First-principles data

Compound, Case, Theory, Remark, Result
dissociation of adsorbed Cp into adsorbed cyclo[CCHCHCHCH] and an adsorbed H atom on Ni(111), -, harmonic transition-state theory on r2SCAN+rVV10//rev-vdW-DF2, the same calculation in rev-vdW-DF2 missed its lab check on barriers, "log10 of the forward rate constant in s⁻¹ (200 °C) 1.6; log10 of the forward rate constant in s⁻¹ (300 °C) 3.7; log10 of the forward rate constant in s⁻¹ (400 °C) 5.1; log10 of the backward rate constant in s⁻¹ (300 °C, per site at unit coverages) 8.8"
the reaction CH3CH* → CH2CH* + H* on Al/Sc-terminated Al3Sc(111), -, harmonic transition-state theory on RPBE//rev-vdW-DF2, -, "log10 of the forward rate constant in s⁻¹ (200 °C) 2.3; log10 of the forward rate constant in s⁻¹ (300 °C) 4.2; log10 of the forward rate constant in s⁻¹ (400 °C) 5.6; log10 of the backward rate constant in s⁻¹ (300 °C, per site at unit coverages) 9.2"
reaction Ru(C6H6)* + O* → Ru* + cyclo[CH(O)CHCHCHCHCH]* on Ru(10-15), -, harmonic transition-state theory on r2SCAN+rVV10//rev-vdW-DF2, "the same calculation in rev-vdW-DF2 missed its lab check on barriers; the saddle is only one stage's, and another may be higher; DFT didn't follow the whole path", "log10 of the forward rate constant in s⁻¹ (200 °C, per site at unit coverages) -13.3; log10 of the forward rate constant in s⁻¹ (300 °C, per site at unit coverages) -8.9; log10 of the forward rate constant in s⁻¹ (400 °C, per site at unit coverages) -5.8; log10 of the backward rate constant in s⁻¹ (300 °C, per site at unit coverages) 6.5"
Al(CH3)2BrCl* → Al(CH3)2Cl* + Br* on the Al-terminated Al3Ta(110) surface, -, harmonic transition-state theory on r2SCAN+rVV10//rev-vdW-DF2, the same calculation in rev-vdW-DF2 missed its lab check on barriers, "log10 of the forward rate constant in s⁻¹ (200 °C) 6.1; log10 of the forward rate constant in s⁻¹ (300 °C) 7.3; log10 of the forward rate constant in s⁻¹ (400 °C) 8.1; log10 of the backward rate constant in s⁻¹ (300 °C, per site at unit coverages) 4.2"
reaction Zn(C2H5)(acac)* → Zn(acac)* + C2H5* on Cu(111), acac: acetylacetonate, harmonic transition-state theory on optB88-vdW//rev-vdW-DF2, the same calculation in rev-vdW-DF2 missed its lab check on barriers, "log10 of the forward rate constant in s⁻¹ (200 °C) 9.1; log10 of the forward rate constant in s⁻¹ (300 °C) 9.7; log10 of the forward rate constant in s⁻¹ (400 °C) 10.2; log10 of the backward rate constant in s⁻¹ (300 °C, per site at unit coverages) 10.9; log10 of the reaction probability per collision from the gas (300 °C) 0.0"
the reaction NH3* + I* → NH2* + HI* on Si-terminated CoSi2(111), -, harmonic transition-state theory on rev-vdW-DF2, this method missed its lab check on barriers, "log10 of the forward rate constant in s⁻¹ (200 °C, per site at unit coverages) -1.9; log10 of the forward rate constant in s⁻¹ (300 °C, per site at unit coverages) 0.7; log10 of the forward rate constant in s⁻¹ (400 °C, per site at unit coverages) 2.4; log10 of the backward rate constant in s⁻¹ (300 °C, per site at unit coverages) 9.4"
elementary step CH3OH* → CH3O* + H* on CO-covered Rh(111) with 9.9 preadsorbed CO per nm², slab area 1.01 × 10⁻¹⁴ cm² per cell, harmonic transition-state theory on optB88-vdW//rev-vdW-DF2, "the same calculation in rev-vdW-DF2 missed its lab check on clean surfaces' barriers; the barrier may be too high, as the path starts above the reactants' lowest state", "log10 of the forward rate constant in s⁻¹ (200 °C) 0.3; log10 of the forward rate constant in s⁻¹ (300 °C) 2.4; log10 of the forward rate constant in s⁻¹ (400 °C) 4.0; log10 of the backward rate constant in s⁻¹ (300 °C, per site at unit coverages) 5.4; log10 of the reaction probability per collision from the gas (300 °C, if the layer doesn't block it) -8.4"
surface reaction AlH3Br_ads → AlH3_ads + Br_ads on single-crystal W(110), -, harmonic transition-state theory on optB88-vdW//rev-vdW-DF2, the same calculation in rev-vdW-DF2 missed its lab check on barriers, "log10 of the forward rate constant in s⁻¹ (200 °C) 6.7; log10 of the forward rate constant in s⁻¹ (300 °C) 7.6; log10 of the forward rate constant in s⁻¹ (400 °C) 8.2; log10 of the backward rate constant in s⁻¹ (300 °C, per site at unit coverages) 5.5"